Simulation summary

HSE06 on r²SCAN geometries predicts that an O atom (bonded to 2 In and 1 Ga; 2.95 Å from the defect) at an O vacancy holding two H (charge +2; as one H on metal and a hydroxyl; the missing O was bonded to 1 In and 2 Ga; nearest metals Ga at 1.9 Å, In at 2.1 Å, Ga at 2.5 Å, In at 3.1 Å and Ga at 3.5 Å) in a-InGaZnO (In:Ga:Zn = 2:3:1) (remark: such values missed their lab check; a learned potential made the glass) has an oxygen-17 quadrupolar coupling C_Q of 5.57 MHz.

r²SCAN with semicore states gives an O atom (bonded to 1 In, 1 Ga and 1 Zn at 1.82 to 2.17 Å) (the lower in coupling of 2 such) in a-InGaZnO (In:Ga:Zn = 5:1:3) (defect-free, quenched sample 6) (remark: such values missed their lab check; a learned potential made the glass) an oxygen-17 quadrupolar coupling C_Q of 5.43 MHz.

LAK on r²SCAN geometries predicts that an O atom (of a hydroxyl; neighbours In at 2.26 Å (which has 6 O), In at 2.38 Å (6 O), In at 2.46 Å (6 O); H at 0.970 Å; 0.97 Å from the defect) at interstitial H (charge -1; as a hydroxyl; nearest metals In at 2.5 Å, In at 2.5 Å, In at 2.6 Å, In at 2.9 Å and In at 2.9 Å) in non-crystalline In-Zn oxide of metal composition In:Zn = 5:1 (remark: such values missed their lab check; a learned potential made the glass; the structure isn't a minimum in HSE06; it may ionize in a larger cell; metals trap two of the electrons, and in HSE06 such forms are almost never as stable as charge +1; includes a lasting rearrangement of the glass) has an oxygen-17 quadrupolar coupling C_Q of -5.72 MHz and a quadrupolar asymmetry of 0.29.

LAK on r²SCAN geometries gives an O atom (bonded to 3 Ga; 2.70 Å from the defect) at an O vacancy (charge 0; the missing O was bonded to 3 Ga; nearest metals Ga at 1.6 Å, Ga at 1.7 Å, Ga at 1.8 Å, Ga at 3.2 Å and Ga at 3.4 Å) in amorphous form of Ga₂O₃ (remark: such values missed their lab check; a learned potential made the glass) an oxygen-17 quadrupolar coupling C_Q of 5.78 MHz.

r2SCAN meta-GGA gives an O atom (bonded to 2 In and 1 Ga; 2.65 Å from the defect) at an O vacancy holding two H (charge 0; as two H on metals; the missing O was bonded to 2 In and 2 Ga; nearest metals Ga at 1.8 Å, In at 2.3 Å, Ga at 2.5 Å, In at 2.6 Å and Ga at 3.5 Å) in non-crystalline In-Ga oxide of metal composition In:Ga = 3:1 (remark: such values missed their lab check; a learned potential made the glass) an oxygen-17 quadrupolar coupling C_Q of 5.98 MHz and a quadrupolar asymmetry of 0.27.

LAK on r²SCAN geometries predicts that an O atom (bonded to 3 In and 1 Zn at 1.87 to 2.27 Å) in amorphous In-Ga-Zn oxide (In:Ga:Zn = 3:1:1) (defect-free, quenched sample 7) (remark: such values missed their lab check; a learned potential made the glass) has an oxygen-17 quadrupolar coupling C_Q of 2.62 MHz.

HSE06 on r²SCAN geometries gives an O atom (bonded to 3 Ga; 3.37 Å from the defect) at an O vacancy (charge 0; the missing O was bonded to 3 Ga; nearest metals Ga at 1.4 Å, Ga at 1.6 Å, Ga at 2.6 Å, Ga at 3.3 Å and Ga at 3.3 Å) in amorphous Ga-Zn oxide (Ga:Zn = 5:1) (remark: such values missed their lab check; a learned potential made the glass; includes a lasting rearrangement of the glass) an oxygen-17 quadrupolar coupling C_Q of 6.75 MHz.

LAK on r²SCAN geometries gives an O atom (bonded to 2 Ga and 2 Zn; 2.76 Å from the defect) at an O vacancy (charge 0; the missing O was bonded to 2 Ga and 1 Zn; nearest metals Ga at 1.4 Å, Ga at 1.6 Å, Zn at 2.4 Å, Ga at 3.1 Å and Ga at 3.3 Å) in non-crystalline Ga-Zn oxide of metal composition Ga:Zn = 2:1 (remark: such values missed their lab check; a learned potential made the glass) an oxygen-17 quadrupolar coupling C_Q of 2.24 MHz.

LAK on r²SCAN geometries gives an O atom (bonded to 2 In, 1 Ga and 1 Zn; 2.71 Å from the defect) at an O vacancy with one H 2.3 Å away (charge -1; as H on metal; the missing O was bonded to 3 In and 1 Ga; the metals nearest to the vacant site are Ga at 1.8 Å, In at 2.1 Å, In at 2.3 Å, In at 2.7 Å and Zn at 3.0 Å) in a-InGaZnO (In:Ga:Zn = 3:1:2) (remark: such values missed their lab check; a learned potential made the glass; the structure isn't a minimum in HSE06; it may ionize in a larger cell; metals trap two of the electrons, and in HSE06 such forms are almost never as stable as charge +1; the sign means little, as η is near 1) an oxygen-17 quadrupolar coupling C_Q of 3.67 MHz.

HSE06 on r²SCAN geometries gives an O atom (bonded to 3 Ga; 3.21 Å from the defect) at an O vacancy holding two H (charge 0; as two H on metals; the missing O was bonded to 1 In, 1 Ga and 2 Zn; nearest metals Zn at 1.9 Å, Zn at 2.0 Å, In at 2.2 Å, Ga at 2.3 Å and Ga at 3.6 Å) in a-InGaZnO (In:Ga:Zn = 1:4:1) (remark: such values missed their lab check; a learned potential made the glass; includes a lasting rearrangement of the glass) an oxygen-17 quadrupolar coupling C_Q of 4.18 MHz.

HSE06 on r²SCAN geometries predicts that an O atom (bonded to 1 In and 2 Ga; 3.24 Å from the defect) at an O vacancy holding two H (charge 0; as two H on metals; the missing O was bonded to 3 Ga; nearest metals Ga at 1.9 Å, Ga at 1.9 Å, Ga at 2.1 Å, Ga at 3.1 Å and Ga at 3.6 Å) in non-crystalline In-Ga oxide of metal composition In:Ga = 1:5 (remark: such values missed their lab check; a learned potential made the glass) has an oxygen-17 quadrupolar coupling C_Q of 5.72 MHz.

HSE06 on r²SCAN geometries predicts that an O atom (bonded to 4 In; 3.57 Å from the defect) at interstitial H (charge +1; as a hydroxyl; nearest metals In at 2.5 Å, Ga at 2.6 Å, In at 2.6 Å, Ga at 2.8 Å and In at 2.8 Å) in amorphous In-Ga oxide (In:Ga = 2:1) (remark: such values missed their lab check; a learned potential made the glass) has an oxygen-17 quadrupolar coupling C_Q of -3.13 MHz.

LAK on r²SCAN geometries predicts that an O atom (bonded to 1 In and 3 Zn at 1.98 to 2.14 Å) in a-InGaZnO (In:Ga:Zn = 2:1:3) (defect-free, quenched sample 6) (remark: such values missed their lab check; a learned potential made the glass) has an oxygen-17 quadrupolar coupling C_Q of 2.14 MHz.

LAK on r²SCAN geometries gives an O atom (bonded to 1 In, 1 Ga and 1 Zn; 3.16 Å from the defect) at an O vacancy (charge +2; the missing O was bonded to 2 Ga and 2 Zn; nearest metals Ga at 2.1 Å, Zn at 2.2 Å, Zn at 2.5 Å, Ga at 2.6 Å and Ga at 3.4 Å) in a-InGaZnO (In:Ga:Zn = 1:2:1) (remark: such values missed their lab check; a learned potential made the glass) an oxygen-17 quadrupolar coupling C_Q of 4.00 MHz.

HSE06 on r²SCAN geometries predicts that an O atom (bonded to 2 In, 1 Ga and 1 Zn; 3.42 Å from the defect) at an O vacancy (charge 0; the missing O was bonded to 2 In, 1 Ga and 1 Zn; nearest metals In at 1.7 Å, Ga at 1.8 Å, Zn at 2.2 Å, In at 2.4 Å and In at 3.4 Å) in a-InGaZnO (In:Ga:Zn = 3:2:1) (remark: such values missed their lab check; a learned potential made the glass) has an oxygen-17 quadrupolar coupling C_Q of 1.62 MHz.

r²SCAN with semicore states predicts that an O atom (bonded to 1 In and 2 Zn at 1.84 to 2.13 Å) in amorphous In-Ga-Zn oxide (In:Ga:Zn = 1:3:6) (defect-free, quenched sample 8) (remark: such values missed their lab check; a learned potential made the glass) has an oxygen-17 quadrupolar coupling C_Q of 5.72 MHz.